Within DFT-r2SCAN, the (110) surface plane of Hf₅MnRh₄ [P4/mmm] (4.5 Å film) (remark: doubtful) is found to have a surface energy of 1.64 J/m². Within vdW-DF-C09, the (001) surface of Ca2AgGaN [P21/m] (22.1 Å film) (remark: doubtful: it includes the strain energy of another functional's geometry) is found to have a surface energy of 0.91 J/m². Within DFT-r2SCAN, the (100) surface plane of Co₂PtNi [I4/mmm] (5.4 Å film) is found to have a surface energy of 2.32 J/m². Within PET-MAD-S 1.6 (machine-learned potential), the (112̄0) surface plane of Pt₃Pd₂Zn₄ [P3̄m1] (4.3 Å film) is found to have a surface energy of 1.44 J/m². The (110) surface of WAu [Pm-3m] (13.6 Å film) was studied in optB88-vdW (remark: doubtful: it includes the strain energy of another functional's geometry), where its surface energy equals 0.27 J/m². The (100) surface plane of gold [C2/m] (8.9 Å film) was studied in DFT-HSE06 (remark: doubtful: it includes the strain energy of another functional's geometry), where its surface energy equals 0.86 J/m². Experimentally, Au (Fm-3m) has a mean surface energy of 1.4 J/m² (solid-vapor). The (100) surface plane of CoPdNi₂ [I4̄m2] (3.6 Å film) was studied in DFT-HSE06 (remark: doubtful: it includes the strain energy of another functional's geometry), where its surface energy equals 1.49 J/m². The (001) surface of BaSnO3 [C2/c] (11.0 Å film) was studied in MACE-MPA-0+D3(BJ) (machine-learned potential), where its surface energy equals 0.82 J/m². The (110) surface of RuCoGaGe [F-43m] (8.3 Å film) was studied in DFT-HSE06 (remark: doubtful: it includes the strain energy of another functional's geometry), where its surface energy equals 1.33 J/m². The (101̄1) surface plane of Ta₇Rh₆ [R3̄m] (4.4 Å film) was studied in PET-MAD-S 1.6 (machine-learned potential), where its surface energy equals 2.81 J/m². The (112̄0) surface plane of Rh₂Co₅ [R3̄m] (3.8 Å film) was studied in DFT-PBEsol, where its surface energy equals 2.72 J/m². The (110) surface plane of Pt₂Ni₃B₂ [C2/m] (8.4 Å film) was studied in r2SCAN+rVV10, where its surface energy equals 2.91 J/m². Within DFT-r2SCAN, the (11-20) surface of Na3LaCl6 [R-3] (10.5 Å film) is found to have a surface energy of 0.32 J/m². Within DFT (LDA), the (010) surface plane of In₃SbS₆ [P2₁/m] (3.8 Å film) (remark: doubtful: it includes the strain energy of another functional's geometry) is found to have a surface energy of 0.47 J/m². Within vdW-DF3-opt2, the (010) surface plane of Sc₂IrCoGa₄ [Amm2] (10.2 Å film) (remark: doubtful: it includes the strain energy of another functional's geometry) is found to have a surface energy of 1.76 J/m². The (101̄0) surface plane of trimagnesium dinitride [P6₃/mmc] (9.0 Å film) was studied in DFT-r2SCAN, where its surface energy equals 1.42 J/m². The (100) surface plane of Si₂CSn [Fmm2] (16.5 Å film) was studied in DFT-PBEsol, where its surface energy equals 1.03 J/m². Within MACE-MPA-0 (machine-learned potential), the (112̄0) surface plane of YAlCO [R3̄m] (8.6 Å film) is found to have a surface energy of 1.56 J/m². Within DFT-PBEsol, the (112̄0) surface plane of BaPdZnAl [R3m] (4.4 Å film) is found to have a surface energy of 0.93 J/m². Within PET-MAD-S 1.6 (machine-learned potential), the (100) surface of BaPd2SnSb [P4/nmm] (9.3 Å film) is found to have a surface energy of 0.77 J/m². The (001) surface plane of SrIr₄In₆ [I4̄2m] (15.0 Å film) was studied in DFT-r2SCAN, where its surface energy equals 1.36 J/m². The (010) surface of BaLaAgS3 [P21/m] (6.4 Å film) was studied in r2SCAN+D4+SOC (remark: doubtful: it includes the strain energy of another functional's geometry), where its surface energy equals 0.91 J/m². The (010) surface of Li3TaO4 [C2/m] (4.6 Å film) was studied in SevenNet-l3i5 (machine-learned potential), where its surface energy equals 1.71 J/m². The (100) surface plane of LaRhPdSi₂ [I4̄m2] (8.3 Å film) was studied in r2SCAN+SOC (remark: doubtful: it includes the strain energy of another functional's geometry), where its surface energy equals 1.33 J/m².